| compound | system | method | remark | result |
|---|---|---|---|---|
| bixbyite dysprosium oxide | Br substitutional on O | DFT (r2SCAN) | - | Bader charge of the Br atom (defect charge +1) -0.69 e |
| zircon-type hafnium silicate | Br substitutional on O | DFT (r2SCAN) | this charge state isn't settled | Bader charge of the Br atom (defect charge +1) -0.66 e; Bader charge of the Br atom (defect charge -1) -0.57 e |